Computed values

Gd-doped monoclinic Hf₀.₅Zr₀.₅O₂ (P21/c) with Gd on 6.25% of cation sites and charge-compensating vacancies on 1.56% of O sites (film constrained in plane to the (111) net of the polar phase, biaxially strained by +3%, own lowest-energy orientation, alloy modeled by one Hf₁₅Zr₁₅Gd₂O₆₃ SQS) was studied in r2SCAN+rVV10, where its mean BEC of Gd equals 3.96 e, its mean BEC of Hf equals 5.16 e, its mean BEC of Zr equals 5.24 e and its mean BEC of O equals -2.60 e. P42/nmc-phase HfO₂ whose cation sites are 6.25% Gd and whose O sites are 1.56% vacant, the vacancies compensating the dopant (film constrained in plane to the (111) net of the polar phase, biaxially strained by 0%, own lowest-energy orientation, alloy modeled by one Hf₃₀Gd₂O₆₃ SQS) was studied in r2SCAN+rVV10 (remark: the tetragonal cell is distorted, and is tetragonal only on average), where its mean BEC of Gd equals 4.04 e, its mean BEC of Hf equals 5.21 e and its mean BEC of O equals -2.61 e.